First-principles data

adsorbate-free Pt(111) surface, ordered monolayer of the thiol C6H5F9S (R-SH → RS* + ½ H2, R = 1H,1H,2H,2H-perfluorohexyl), 3 molecules per square nanometre, with 1 in the computational cell by rev-vdW-DF2 => n(gauche) for the tail bonds 0 per cell, average number of bonds to the surface 2 per molecule, mean d(S_mol–Pt_surf) 2.31 Å
bare NiAl(110), ordered monolayer of the phosphonic acid C11H26NO3P (R-PO(OH)2 → RPO3H* + ½ H2, R = 11-aminoundecyl), 3.46 molecules per nm², 2 per cell by rev-vdW-DF2 => n(gauche) for the tail bonds 0 per cell, average number of bonds to the surface 2 per molecule, mean d(O_mol–Al_surf) 1.89 Å
adsorbate-free Rh(111) surface, ordered monolayer of the phosphonic acid C12H27O3P (R-PO(OH)2 → RPO3* + H2, R = dodecyl), 4.02 molecules per square nanometre, with 1 in the computational cell by rev-vdW-DF2 => n(gauche) for the tail bonds 0 per cell, average number of bonds to the surface 3 per molecule, mean d(O_mol–Rh_surf) 2.04 Å
bare (110) surface of RuO2, ordered monolayer of the amine C12H27N (R-NH2 → RNH2*, R = dodecyl), 2.55 molecules per square nanometre, with 1 in the computational cell by rev-vdW-DF2 (remark: r2SCAN+rVV10's magnetism here may be an artefact; without spin, though the layer may be magnetic) => n(gauche) for the tail bonds 0 per cell, average number of bonds to the surface 1 per molecule, bond distance between the adsorbate N and the surface Ru 2.14 Å
bare Ru(0001), ordered monolayer of the thiol C18H38S (R-SH → RS* + ½ H2, R = octadecyl), 3.97 molecules per nm², 1 per cell by rev-vdW-DF2 => n(gauche) for the tail bonds 0 per cell, average number of bonds to the surface 2 per molecule, mean d(S_mol–Ru_surf) 2.36 Å
bare ZnO(10-10) in the wurtzite structure, ordered monolayer of the amine C18H39N (R-NH2 → RNH2*, R = octadecyl), 3.98 molecules per square nanometre, with 2 in the computational cell by rev-vdW-DF2 => n(gauche) for the tail bonds 0 per cell, average number of bonds to the surface 1 per molecule, mean d(N_mol–Zn_surf) 2.08 Å
bare TiC(100), ordered monolayer of the thiol C8H18S (R-SH → RS* + ½ H2, R = octyl), 4.29 molecules per nm², 2 per cell by rev-vdW-DF2 => n(gauche) for the tail bonds 0 per cell, average number of bonds to the surface 2.5 per molecule, bond distance between the adsorbate S and the surface C 1.81 Å, mean d(S_mol–Ti_surf) 2.59 Å
bare Ag(111), ordered monolayer of the thiol C11H25NS (R-SH → RS* + ½ H2, R = 11-aminoundecyl), 4.63 molecules per nm², 1 per cell by rev-vdW-DF2 (remark: without the metal adatoms that real thiolates bind) => n(gauche) for the tail bonds 0 per cell, average number of bonds to the surface 2 per molecule, mean d(S_mol–Ag_surf) 2.52 Å
bare Cu(111), ordered monolayer of the alcohol C10H5F17O (R-OH → RO* + ½ H2, R = 1H,1H,2H,2H-perfluorodecyl), 3.04 molecules per nm², 1 per cell by rev-vdW-DF2 => n(gauche) for the tail bonds 0 per cell, average number of bonds to the surface 3 per molecule, mean d(O_mol–Cu_surf) 2.04 Å
bare (10-10) surface of GaN, ordered monolayer of the sulfonic acid C4H10O3S (R-SO3H → RSO3* + H*, R = butyl, H* on a surface anion), 3.04 molecules per square nanometre, with 1 in the computational cell by rev-vdW-DF2 => n(gauche) for the tail bonds 0 per cell, average number of bonds to the surface 2 per molecule, mean d(O_mol–Ga_surf) 1.99 Å
uncovered (0001) surface of the hexagonal phase of La2O3, ordered monolayer of the sulfonic acid C12H26O3S (R-SO3H → RSO3* + H*, R = dodecyl, H* on a surface anion), 4.99 molecules per square nanometre, with 2 in the computational cell by rev-vdW-DF2 (remark: includes a rearrangement of the surface) => n(gauche) for the tail bonds 0 per cell, average number of bonds to the surface 4.5 per molecule, mean d(O_mol–La_surf) 2.76 Å
bare AlN(10-10), ordered monolayer of the sulfonic acid C8H18O3S (R-SO3H → RSO3* + H*, R = octyl, H* on a surface anion), 2.59 molecules per nm², 2 per cell by rev-vdW-DF2 => n(gauche) for the tail bonds 0 per cell, average number of bonds to the surface 2 per molecule, mean d(O_mol–Al_surf) 1.87 Å
adsorbate-free Au(111) surface, ordered monolayer of the amine C10H6F17N (R-NH2 → RNH2*, R = 1H,1H,2H,2H-perfluorodecyl), 2.75 molecules per square nanometre, with 1 in the computational cell by rev-vdW-DF2 (remark: without the herringbone reconstruction) => n(gauche) for the tail bonds 0 per cell, average number of bonds to the surface 1 per molecule, bond distance between the adsorbate N and the surface Au 2.43 Å
bare rutile GeO2(110), ordered monolayer of the amine C18H39N (R-NH2 → RNH2*, R = octadecyl), 4.2 molecules per nm², 3 per cell by rev-vdW-DF2 (remark: sensitive to the slab's thickness; not every molecule is bonded to the surface) => n(gauche) for the tail bonds 0 per cell, average number of bonds to the surface 0.67 per molecule, mean d(N_mol–Ge_surf) 2.08 Å
bare (100) surface of MgO, ordered monolayer of the alcohol C10H5F17O (R-OH → RO* + H*, R = 1H,1H,2H,2H-perfluorodecyl, H* on a surface anion), 3.25 molecules per square nanometre, with 2 in the computational cell by rev-vdW-DF2 (remark: protons moved, so the layer isn't quite the equation's product) => n(gauche) for the tail bonds 1 per cell, average number of bonds to the surface 1 per molecule, mean d(O_mol–Mg_surf) 2.09 Å
hydroxylated monoclinic HfO2(-111) with terminal and bridging OH densities of 2.3 and 2.3 nm⁻² respectively, ordered monolayer of the silanetriol C4H12O3Si (O-H* + R-Si(OH)3 → O-Si(OH)2R* + H2O, R = butyl), 2.29 molecules per square nanometre, with 1 in the computational cell by rev-vdW-DF2 (remark: the silanes aren't cross-linked; protons moved, so the layer isn't quite the equation's product; includes a rearrangement of the surface) => n(gauche) for the tail bonds 0 per cell, average number of bonds to the surface 2 per molecule, bond distance between the adsorbate Si and the surface O 1.64 Å, bond distance between the adsorbate O and the surface Hf 2.15 Å
adsorbate-free Ir(111) surface, ordered monolayer of the alkyne C20H38 (R-C≡CH → RCC* + ½ H2, R = octadecyl), 3.93 molecules per square nanometre, with 1 in the computational cell by rev-vdW-DF2 => n(gauche) for the tail bonds 0 per cell, average number of bonds to the surface 5 per molecule, mean d(C_mol–Ir_surf) 2.16 Å
bare (100) surface of TiN, ordered monolayer of the thiol C12H23F3S (R-SH → RS* + ½ H2, R = 12,12,12-trifluorododecyl), 3.2 molecules per square nanometre, with 2 in the computational cell by rev-vdW-DF2 => n(gauche) for the tail bonds 0 per cell, average number of bonds to the surface 2 per molecule, mean d(S_mol–Ti_surf) 2.64 Å
clean rutile SnO2(110), ordered monolayer of the phosphonic acid C8H19O3P (R-PO(OH)2 → RPO3H* + H*, R = octyl, H* on a surface anion), 4.66 molecules per square nanometre, with 2 in the computational cell by rev-vdW-DF2 (remark: sensitive to the slab's thickness; not every molecule is bonded to the surface; a proton has passed between the heads, so the equation gives their average form) => n(gauche) for the tail bonds 0 per cell, average number of bonds to the surface 1 per molecule, mean d(O_mol–Sn_surf) 2.09 Å
adsorbate-free W(110) surface, ordered monolayer of the alcohol C10H5F17O (R-OH → RO* + ½ H2, R = 1H,1H,2H,2H-perfluorodecyl), 3.54 molecules per square nanometre, with 1 in the computational cell by rev-vdW-DF2 => n(gauche) for the tail bonds 0 per cell, average number of bonds to the surface 3 per molecule, mean d(O_mol–W_surf) 2.20 Å
clean rutile TiO2(110), ordered monolayer of the carboxylic acid C7H5F9O2 (R-COOH → RCOO* + H*, R = 1H,1H,2H,2H-perfluorohexyl, H* on a surface anion), 3.49 molecules per square nanometre, with 2 in the computational cell by rev-vdW-DF2 (remark: sensitive to the slab's thickness; protons moved, so the layer isn't quite the equation's product) => n(gauche) for the tail bonds 1 per cell, average number of bonds to the surface 1.5 per molecule, mean d(O_mol–Ti_surf) 2.12 Å
bare θ-TaN(0001), ending in Ta, ordered monolayer of the amine C12H27N (R-NH2 → RNH2*, R = dodecyl), 5.38 molecules per square nanometre, with 2 in the computational cell by rev-vdW-DF2 => n(gauche) for the tail bonds 0 per cell, average number of bonds to the surface 1 per molecule, mean d(N_mol–Ta_surf) 2.35 Å
adsorbate-free Ta(110) surface, ordered monolayer of the phosphonic acid C18H39O3P (R-PO(OH)2 → RPO3* + H2, R = octadecyl), 4.35 molecules per square nanometre, with 1 in the computational cell by rev-vdW-DF2 => n(gauche) for the tail bonds 0 per cell, average number of bonds to the surface 3 per molecule, mean d(O_mol–Ta_surf) 2.06 Å
bare Ti(0001), ordered monolayer of the amine C12H27N (R-NH2 → RNH2*, R = dodecyl), 4.49 molecules per nm², 1 per cell by rev-vdW-DF2 (remark: r2SCAN+rVV10's magnetism here may be an artefact; without spin, though the layer may be magnetic) => n(gauche) for the tail bonds 0 per cell, average number of bonds to the surface 1 per molecule, bond distance between the adsorbate N and the surface Ti 2.23 Å
bare Ni(111), ordered monolayer of the thiol C12H26S (R-SH → RS* + ½ H2, R = dodecyl), 3.85 molecules per nm², 1 per cell by rev-vdW-DF2 => n(gauche) for the tail bonds 0 per cell, average number of bonds to the surface 3 per molecule, mean d(S_mol–Ni_surf) 2.19 Å